First-principles data

Compound, Space group, System, Functional, Remark, Result
α-cristobalite SiO2(101) with 4.9 single Si-OH groups per nm², -, "reaction O-VOCl2* + H2O → O-VCl2(OH)2* (addition across a double bond; following O-H* + VOCl3 → O-VOCl2* + HCl; the grafted V is bonded to one O of the surface), in-plane supercell area 1.63 nm²", r2SCAN+rVV10, -, "transition-state interatomic distance of the V–O bond made in the reaction 1.97 angstrom; TS bond distance H-O, shorter of the two bonds formed in the reaction 1.03 angstrom; TS bond distance H-O, longer of the two bonds formed in the reaction 1.14 angstrom; R(O-H) in the transition-state geometry, shorter of the two bonds broken 1.27 angstrom; transition-state interatomic distance of the O–H bond broken in the reaction, larger of two values 1.54 angstrom; lower bound on ν‡ (imaginary mode, absolute value) 490 1/cm"
O vacancy with added 2 H near the interface of SiO2 on Si(001) (model 3), -, 0.4 angstroms inside the SiO2 (amorphous) from interface 1, HISS, one site in one model; not checked against measurements, "binding energy of 2 H relative to free atoms (positive = bound), in charge state +2 before and after 6.25 eV; binding energy of 2 H relative to free atoms (positive = bound), in charge state 0 before and after 5.14 eV; binding energy relative to 2 free H atoms (positive if bound), Fermi level at the VBM of Si 5.14 eV; binding energy vs. 2 free H atoms (bound if > 0), Fermi energy at the centre of the Si gap 5.14 eV; binding energy relative to 2 free H atoms (positive if bound), Fermi level at the CBM of Si 5.14 eV"
amorphous InGaO_x (In/Ga = 2/1), -, "O atom (bonded to 3 In and 1 Ga; 3.55 Å from the defect) at interstitial H (charge -1; as a hydroxyl; nearest metals Ga at 2.4 Å, In at 2.6 Å, Ga at 2.8 Å, In at 3.0 Å and In at 3.1 Å)", LAK on r2SCAN geometries, "such values missed their lab check; a learned potential made the glass; metals trap two of the electrons, and in HSE06 such forms are almost never as stable as charge +1", ¹⁷O quadrupolar coupling constant C_Q -2.01 MHz
crystalline InAlP2 (P-4m2) with 6.8×10²⁰ cm⁻³ of Ge impurities at 6.25% Al-site occupancy, -, "chemically ordered alloy, periodic neutral impurities, r2SCAN lattice of the undoped host, spin-orbit coupling neglected", LAK on r2SCAN geometries, not checked against measurements, "E_V(doped) − E_V(undoped) with the host cores aligned -0.014 eV; Bloch character retained by the valence band edge 100 %; Ge contribution to the valence band maximum 0.4 %; energy of the minority-spin valence band edge relative to the majority-spin edge 0.017 eV; CBM shift upon doping, with host-core alignment -0.023 eV; Bloch spectral weight of the CB edge 99 %"
wurtzite AlN, "P63mc, #186", "Mg replacing Al complexed with S replacing N (Mg_Al–S_N), charge +1, spin 1/2, about Cs symmetry, nucleus: Al with 4 N at 1.86 to 1.96 Å, 1.96 Å from the atom with the most spin", DD-PBE0 on HSE06 geometries, -, ²⁷Al quadrupolar coupling constant 10.8 MHz; net spin within the atom's Voronoi cell 0.003 electrons
amorphous In-Ga-Zn oxide (In:Ga:Zn = 10:1:1), -, "O atom (neighbours Ga at 1.88 Å (which has 4 O), In at 2.10 Å (6 O), In at 2.25 Å (5 O), Zn at 2.44 Å (5 O); 3.33 Å from the defect) at an O vacancy (charge +2; the missing O was bonded to 3 In and 1 Ga; nearest metals Ga at 2.0 Å, In at 2.3 Å, In at 2.4 Å, In at 2.9 Å and In at 3.5 Å), 1 eV broadening, energy scale calibrated to ZnO's measured peak", LAK with a full core hole on r2SCAN geometries, such values missed their lab check; a learned potential made the glass; includes a lasting rearrangement of the glass, photon energy at which the O K-edge absorption cross section first reaches 0.25 Mb 531.71 eV; center of mass of the O K-edge XAS spectrum between 528 and 548 eV 538.15 eV; energy of the 1st of 3 peaks in the oxygen K-edge X-ray absorption spectrum 533.7 eV; hν at the 2nd of 3 O K-edge absorption maxima 535.0 eV; position of the 3rd of 3 oxygen K-edge X-ray absorption peaks 537.3 eV
the reaction Al(CH3)3* → Al(CH3)2* + CH3* on Al/Sc-terminated Al3Sc(111) precovered with 2.5 (MeCp) per nm², -, 2.03 nm² cell, RPBE//rev-vdW-DF2, "the surface itself rearranges; the layer rearranges into a higher form than its reference, and a lower one may exist; may include a further rebuilding of the surface", activation energy of the reverse reaction from the separately adsorbed products 0.54 eV
amorphous GaZnO_x (Ga/Zn = 1/1), -, "O atom (bonded to 1 Ga and 2 Zn at 1.80 to 1.94 Å), no defects, quench #8", LAK on r2SCAN geometries, such values missed their lab check; a learned potential made the glass, ¹⁷O quadrupolar coupling constant C_Q 3.76 MHz